First-principles data

When a two-dimensional structure of ordered InTe0.5Se0.5 in No. 8 (2 layers thick) is calculated with PET-MAD-S 1.6+D3(BJ) (machine-learned potential), the cleavage energy is 0.3 J/m². When the (100) surface plane of WGeSi in No. 107 (8.2 Å slab) is calculated with revPBE (remark: doubtful: it includes the strain energy of another functional's geometry), the surface energy is 2.1 J/m². We ran r2SCAN meta-GGA on the (110) surface plane of LiBeIrCu in No. 216 (9.8 Å slab) and found that its work function is 3.7 eV. We ran r2SCAN+rVV10 on TaSnS2Se2 in No. 6 and found that its density of states within about 0.2 eV of the Fermi level is 0.383 states/eV per atom.